Simulation summary

PBEsol+DMFT predicts that rhombohedral PbMnF₆ (R3̄m) has a largest lasting moment of a d shell in the paramagnet of 2.941 μB and a largest instantaneous moment of a d shell of 3.095 μB. r2SCAN meta-GGA gives hexagonal MgZnAl (P6̄2m) a volume of 18 Å³/atom. DFT-LDA predicts that Ca3SSe2 (P-3m1) has a hole mass (harmonic mean over directions) of 0.426 m_e. r2SCAN meta-GGA predicts that cubic W₃Ti (Fm3̄m) (same cell size and shape as W₃Mo) has a mean distance to the nearest neighbour of 2.740 Å and a mean distance from the Ti site to its 8 nearest neighbours of 2.740 Å. HISS predicts that CdZn4Te5 (R3m) has a lowest optical phonon at the zone centre (negative if imaginary) of 28.33 cm⁻¹. PET-MAD-S 1.6 (machine-learned potential) predicts that tetragonal Ag₂CaSnS₄ (I4̄2m) has a shear modulus (Hill average) of 6.74 GPa, a Young's modulus (Hill average) of 19.20 GPa, an elastic constant C11 of 65.88 GPa, an elastic constant C12 of 57.28 GPa, an elastic constant C13 of 44.80 GPa and an elastic constant C33 of 37.78 GPa. DFT (PBEsol) predicts that orthorhombic Y₄AsBiSb₂ (Cmmm) (biaxially strained by -3.6% in the (001) plane) has a density of states within about 0.2 eV of the Fermi level of 0.165 states/eV per atom, an energy relative to the unstrained cell of 31.76 meV/atom and a mean in-plane stress, positive in tension of -5.377 GPa. MACE-MPA-0 (machine-learned potential) gives MoPdGe (P-62m) (remark: doubtful: it relaxed to a cell whose proportions differ from the given one's by over 8%; without LO-TO splitting) a top optical phonon of 241 cm-1.